## FeCo3Pt (space group P21/m), -1.5% biaxial strain in the (001) plane
PET-OMat-S (machine-learned potential) results
mean atomic volume: 12 A^3/atom

## Al₂Co₃Pt₃ (space group Pmmm)
GGA-PBEsol results
mean atomic volume: 13 A^3/atom

## Co₃Ru₆Mo (space group P3m1), +3% (101̄0) biaxial strain
GGA-PBEsol results
net magnetization: 0.4 μ_B/atom

## CoVGe (space group Pnma)
GGA-PBEsol results
formation energy from the elements: -0.4 eV per atom

## Ni3P2 (space group P-4m2)
optB86b-vdW results
electronic density of states near the Fermi level (within about 0.2 eV): 0.740 states/eV per atom

## silicon(IV) selenide (SiSe₂) (space group P3̄m1), +2.25% biaxial strain in (0001), no Poisson relaxation
rVV10 results
E_strained − E_unstrained: 11.45 meV/atom
average in-plane stress (tensile positive): 3.522 GPa

## CuLa₃O₆ (space group P2/m)
GGA-PBEsol results
compression modulus: 131 GPa

## Fe₂Pr₂O₃Se₂ (space group I4/mmm), -1.5% (001) biaxial strain
HISS results
net magnetization: 1.3 μ_B/atom